First-principles data

According to r²SCAN+rVV10, a free-standing (110) film of 3 cation layers cut from tetragonal (P42/nmc) HfO2 (indexed on a 3.6 × 3.6 × 5.2 Å cell, bare) (remark: not checked against measurements; the film left that phase as it relaxed, and what it became depends on the search) has a bond length averaged over cation layer 1 as counted from each of the two surfaces of 2.029 Å and a bond length averaged over cation layer 2 as counted from each of the two surfaces of 2.061 Å.